{"compound": "RhPtGa4", "space_group": "P4/mmm", "system": "aluminum-on-gallium substitution, 1 out of 16", "method": "hybrid DFT (HSE06)", "mean density of states in a window of roughly ±0.4 eV centred on E_F [states/eV per atom]": 0.376}
{"compound": "K3MnH5", "space_group": "I4/mcm", "system": "neutral hydrogen vacancy (1-fold site), 36 atoms/cell", "method": "PBEsol+DMFT", "remark": "not the ground state", "largest local d moment surviving at long times in the paramagnet [μ_B]": 4.738, "largest instantaneous d-shell moment m_inst [μ_B]": 4.767}
{"compound": "BaY3Ru", "space_group": "P6_3/mmc", "system": "neutral barium vacancy, 30-site supercell, all Δμ = 0 relative to the elemental phases", "method": "PET-OMat-S (machine-learned potential)", "formation enthalpy [eV]": 1.18}
{"compound": "ThSb", "space_group": "Pm-3m", "system": "(110) surface, 8.1 Å film", "method": "r2SCAN+SOC", "remark": "doubtful: it includes the strain energy of another functional's geometry", "surface energy per unit area [J/m²]": 0.78}
{"compound": "Cr8Rh", "space_group": "I4/mmm", "method": "OFR2", "mean density of states in a window of roughly ±0.2 eV centred on E_F [states/eV per atom]": 1.000}
{"compound": "LiGaMn2O6", "space_group": "R3", "system": "N substituting for O (site 1 of 2), 8.33% N", "method": "DFT-PBEsol", "total spin magnetic moment of the cell [μ_B]": 11, "maximum local spin moment [μ_B]": 2.524}
{"compound": "PbAtI", "space_group": "Cm", "method": "DFT (LDA)", "average electron effective mass [m_e]": 0.22}
{"compound": "CoPtSi", "space_group": "F-43m", "system": "(110) slab, 9.6 Å thick film", "method": "DFT-PBEsol", "surface energy per unit area [J/m²]": 2.17}